Simulation summary

With PBEsol on HSE06 geometries, we obtain for a N-on-Si antisite defect in beta-Si3N4 (charge +2, spin 1/2, about Cs symmetry, nucleus: N with 3 Si at 1.72 to 1.73 Å, 2.8 Å from the atom with the most spin, mean of 2 alike) an a_iso(¹⁴N) of 0.77 MHz, a dipolar hyperfine coupling T of ¹⁴N (A∥ = A_iso + 2T) of 1.36 MHz, a quadrupolar coupling constant CQ for nitrogen-14 of -2.09 MHz and a net unpaired spin inside the atomic Voronoi polyhedron of 0.022 electrons.

With harmonic transition-state theory on optB88-vdW//rev-vdW-DF2, we obtain for Ru–CH3 bond cleavage in adsorbed Ru(CH3), giving Ru* + CH3*, on Ru(0001) (remark: the same calculation in rev-vdW-DF2 missed its lab check on barriers) a base-10 logarithm of the forward reaction rate constant in s⁻¹ at 200 °C of 5.8, a base-10 logarithm of the forward reaction rate constant in s⁻¹ at 300 °C of 6.9, a base-10 logarithm of the forward reaction rate constant in s⁻¹ at 400 °C of 7.6 and a log10 of the reverse rate coefficient in s⁻¹ per surface site at 300 °C, for unit coverages of the reacting species of 8.1.

Calculations on P21/c HfO2 with 9.38% of the cations replaced by Co, charge-balanced by O vacancies at 4.69% site concentration (stress-free, one quasi-random Hf29Co3O61 cell) with r²SCAN+rVV10 yield a cell angle beta of 99.3 degrees, a volume per cation site of 34.03 Å³ and a M_tot per cell (spin only, FM start) of 9 Bohr magnetons.

With r²SCAN+rVV10, we obtain for gadolinium-doped Hf0.5Zr0.5O2 in the polar Pca2_1 phase, Gd on 6.25% of cation sites with compensating V_O on 1.56% of O sites ((001) film at 0% biaxial strain, one quasi-random Hf15Zr15Gd2O63 cell) an effective coordination number of Gd of 6.4, an average bond length lav of Gd of 2.294 Å, an effective coordination number of Hf of 6.7, an average bond length lav of Hf of 2.131 Å, an effective coordination number of Zr of 6.6 and an average bond length lav of Zr of 2.142 Å.

With LAK on r²SCAN geometries, we obtain for an O atom (bonded to 1 In, 1 Ga and 1 Zn; 2.90 Å from the defect) at an O vacancy holding one H (charge +1; as H on metal; the missing O was bonded to 2 In, 1 Ga and 1 Zn; nearest metals Ga at 1.7 Å, Zn at 2.0 Å, In at 2.6 Å, In at 2.9 Å and Ga at 3.2 Å) in underdense amorphous InGaZnO4 of density 5.53 g/cm³ (remark: such values missed their lab check; a learned potential made the glass) a ¹⁷O quadrupole coupling constant (C_Q) of 5.26 MHz.

Calculations on subsurface interstitial N under the Mo(110) surface (the most weakly bound atom of an adsorbed layer of 10.7 N atoms/nm² (6 per cell), with the others left on the surface, most stable site 2.15 to 4.3 Å deep) with rev-vdW-DF2 (remark: a whole plane shifted sideways, so it may depend on the slab's size) yield a N vib. freq. (fixed host, min. of 3 modes) of 435 cm^-1, a ν_mid(N) (middle of 3 modes, fixed host) of 466 cm^-1 and a N vibrational frequency (highest of three modes, frozen lattice) of 729 cm^-1.

Calculations on the reaction RuO4 → RuO3* + O* at a full inhibitor layer of methanethiol (bound by MeSH → CH3S* + ½ H2; 6.1 per nm²) on Cu(111) (clean surface) (1.48 nm² cell) with optB88-vdW//r²SCAN+rVV10 (remark: not checked against measurements) yield an energy of the transition state with respect to the separated reactants of -0.69 eV, a shift of the transition-state energy by the inhibitor, inhibited less uninhibited surface, each at its best site of 1.20 eV and a final-state energy with products adsorbed, relative to reactants at infinite separation of -1.40 eV.

With transition-state theory on rev-vdW-DF2//r²SCAN+rVV10, we obtain for the reaction Mo(C6H6)2 → C12H11Mo* + H* (by C-H scission) at a full inhibitor layer of butanethiol (bound by BuSH → C4H9* + S* + ½ H2; 2.7 per nm²), less one molecule per cell, on bare W(110) (1.48 nm² cell, gas at 10 Pa) (remark: not checked against measurements; a by-product's leaving isn't counted; a higher saddle may lie on the way; a spectator ligand has slipped on or left its metal; a structure isn't fully relaxed; an unconfirmed saddle; assumes that the H is carried off; other bonds change too; the inhibitors move aside, over an unknown barrier; with estimated vibrations) a common logarithm of the net per-site reaction rate in s⁻¹ at 150 °C, competition from other reactions ignored of 4.2, a common logarithm of the net per-site reaction rate in s⁻¹ at 250 °C, competition from other reactions ignored of 4.2 and a common logarithm of the net per-site reaction rate in s⁻¹ at 350 °C, competition from other reactions ignored of 4.1.

Calculations on an ordered monolayer of the aminosilane C16H37NSi (O-H* + R-SiMe2(NMe2) → O-SiMe2R* + HNMe2, R = dodecyl) on OH-terminated α-quartz SiO2(0001) with 9.7 geminal OH groups per nm² (1.95 molecules per nm², 2 per cell) with rev-vdW-DF2 (remark: not checked against measurements) yield a monolayer formation energy per molecule from the uncoated substrate and the vapor (negative values favorable) of -1.31 eV and a grafting energy per unit area from the vapour onto the ungrafted surface (negative = favourable) of -2.6 eV/nm².

With PBEsol on r²SCAN geometries, we obtain for Ag on a lattice site in Re (P6_3/mmc) (remark: not checked against measurements) an Ag defect formation energy (reference: elemental bulk Ag) of 1.67 eV.

Calculations on Zn on Al's site in wurtzite AlN (P63mc) (in its lowest form at each charge) with r²SCAN (remark: not checked against measurements) yield a charge-state +1 relaxation volume, Fermi level pinned to the valence band edge of 3.7 Å³, a relaxation volume in charge state +1 with the Fermi level at the conduction band minimum of 10.5 Å³, a rate of change of the formation energy with equibiaxial tensile strain in (001), charge +1, Fermi level at the top of the valence band of -11 meV/%, a strain sensitivity of the defect formation energy under [100] uniaxial tensile stress, signed minimum over orientations (q = +1, Fermi level at VBM) of -40 meV/% and a maximum strain derivative of the defect formation energy over orientations, uniaxial tension along [100], charge state +1, Fermi level at the VBM of 14 meV/%.

Calculations on one Ne atom in organosilicate glass (SiCOH) with CH3/Si = 1/3 (Si30C10O55H30 model) (at one cell's lowest site, centred 2.94 Å from the nearest atom of the undisturbed glass, closest contact Ne to H 2.95 Å) with rev-vdW-DF2 on r²SCAN+rVV10 geometries (remark: not checked against measurements; the glass is a bond-switching model) yield a solution energy (relative to the free gas, negative if bound) of -0.09 eV.

With B2GP-PLYP-D3(BJ)//ωB97X-D3(BJ), we obtain for gaseous WSF (name: fluorosulfidotungsten) (remark: not checked against measurements; a ground state's spin is unsure) an EA_ad of 2.01 eV and a vertical detachment energy of the anion of 2.12 eV.

Calculations on the reaction Al* + 3 F* + 2 Hacac(g) → Al vacancy + AlF(acac)2(g) + 2 HF(g) at a top Al atom (originally bonded to 3 O and 3 F) on fluorinated α-phase Al2O3(0001) with 15.3 F per square nanometre (1.37 nm² cell) with r²SCAN+rVV10 (remark: this method missed its lab check on which materials etch) yield an overall energy of reaction per atom etched of 3.75 eV.

Calculations on an isolated Co⁰–Ag⁰ atom pair (lowest electronic state found, relative to the separate atoms) with scalar-relativistic PBE0 (remark: not checked against measurements) yield an E_int at R = 1.3 Å of 35.18 eV, an E_int at R = 1.4 Å of 22.63 eV, an E_int at R = 1.5 Å of 14.35 eV, an E_int at R = 1.6 Å of 8.829 eV, an E_int at R = 1.8 Å of 2.584 eV and an E_int at R = 2 Å of -0.024 eV.

With r²SCAN+rVV10//rev-vdW-DF2, we obtain for *SiF2I2 → *SiF2I + *I on t-WSi2(112) (tetragonal phase, Si-terminated) (remark: the same calculation in rev-vdW-DF2 missed its lab check) an Ea from the adsorbed reactant of 0.25 eV and a transition-state energy referenced to the vapour-phase reactant of -0.32 eV.

Calculations on the (01-12) surface plane of SiC (P6_3mc) (4H polytype, 16.5 Å slab, relaxed in the 1×1 cell, a cut that shares one atomic plane's atoms between the two sides, with C outermost on both sides, on one of the slab's two faces, for the outermost C atom) with r²SCAN (remark: may depend on the slab's thickness) yield a perpendicular relaxation δz with respect to the bulk site (positive outwards, minimum of 2 distinct values) of -0.41 Å, an outward displacement from the bulk site (the higher of its 2 distinct values) of -0.03 Å, a lateral displacement from the bulk site (the lower of its 2 distinct values) of 0.12 Å, a lateral displacement from the bulk site (the higher of its 2 distinct values) of 0.81 Å, a QTAIM charge (lower of the 2 different values it takes) of -2.62 e and a Bader charge (higher of 2 distinct values) of -1.42 e.

Calculations on the gas-phase dissociative electron attachment e⁻ + Ta(O)Me → TaO⁻ + CH3 with CCSD(T)//ωB97X-D3(BJ) (remark: not checked against measurements) yield a reaction threshold energy from thermochemistry at 0 K of 1.63 eV.

Calculations on the antiphase boundary on (110) in GaAs (F-43m) (after sliding sideways from the ideal structure, under 3% tensile strain along the plane's normal, counting the work against that constant stress, repeated every 31 Å) with HSE06 on r²SCAN geometries (remark: not checked against measurements) yield a calculated narrowing of the energy gap Eg of 0.242 eV, a valence band maximum relative to that of the perfect crystal of 0.184 eV, a ΔEc relative to the perfect crystal (positive = higher in energy) of -0.058 eV and a calculated energy gap Eg of the pristine crystal (no fault) of 1.016 eV.

With rev-vdW-DF2, we obtain for SnCl4/TiN(100), clean surface (coverage 0.86 per nm², intact) a shortest Cl-Ti bond length between adsorbate and surface of 2.52 Å.

With r²SCAN, we obtain for the Y-H pair (Y_Zr–H_i) in ordered Hf0.5Zr0.5O2 (Pc) (polar orthorhombic phase, Hf and Zr in alternate (001) planes, charge 0, C1 symmetry, local vibrational mode: the 2nd highest of 3, a bend or wag of H across its bond to O) a harmonic wavenumber shift Δν for ¹⁸O-for-¹⁶O substitution at one oxygen atom 0.97 Å from the defect's hydrogen of -3.1 cm^-1.

Calculations on the gas-phase reaction GaH2(vinyl) → GaH2 + vinyl with a collision-limit estimate on ωB97M(2)//PBE0-D3(BJ) (remark: not checked against measurements) yield a log10(k∞,max/s⁻¹) at 200 °C of -21.5, a log10(k∞,max/s⁻¹) at 300 °C of -14.6 and a log10(k∞,max/s⁻¹) at 400 °C of -9.7.

Calculations on B incorporated on the Si sublattice where Si-terminated CoSi2(111) meets β-Si3N4(0001) in a coincidence lattice (one solute atom per 0.49 nm², matched at 4:1 surface cells, rotated by 0°, Si3N4 strained by -1.2% and -1.2%) with GGA-PBEsol (remark: the same calculation in r2SCAN missed its lab check; an idealized interface, with no sites tried inside the Si3N4; the fracture surfaces are metastable) yield a change in ideal work of separation per segregant atom, Rice-Wang thermodynamic model, segregant on the CoSi2 fracture surface (negative if embrittling) of 0.42 eV.

Calculations on Hf0.5Zr0.5O2 (Pca2₁) doped with Ce at 6.25% of the cation sublattice ((111) film at -3% biaxial strain, one quasi-random Hf15Zr15Ce2O64 cell, uniform polarization reversal with oxygen crossing the cation planes, through Pbcm) with r²SCAN (remark: the same calculation in r2SCAN+rVV10 missed its lab check; real films switch at far lower fields) yield an Ec,int from the path's maximum slope, forward direction of 16.2 MV/cm and an intrinsic coercive field from max. dE/dP along the path, backward switching of 15.0 MV/cm.